[hybrid DFT (HSE06)] Cr3TiTe8 (No. 166), 2D slab, 1-layer: net moment = 0.65 μB per atom
[DFT (PBEsol)] InRhU (No. 189): net moment = 0.62 μB per atom
[DFT (PBEsol)] In3Y2Ce (No. 123) (remark: doubtful): net moment = 0.09 μB per atom
[DFT (r2SCAN)] Ga2Al4FeY2 (No. 139): net moment = 0.22 μB per atom
[GAM] Pd10Mn(001) slab (No. 12), 17.7 Å slab: net moment = 0.43 μB per atom
[DFT (PBEsol)] Co2Mo2W(110) slab (No. 107), 8.8 Å slab: net moment = 0.02 μB per atom
[DFT (PBEsol)] CoIr(010) slab (No. 62), 8.4 Å slab: net moment = 0.74 μB per atom
[SOGGA] CrLaSe3(010) slab (No. 62), 5.9 Å slab: net moment = 0.60 μB per atom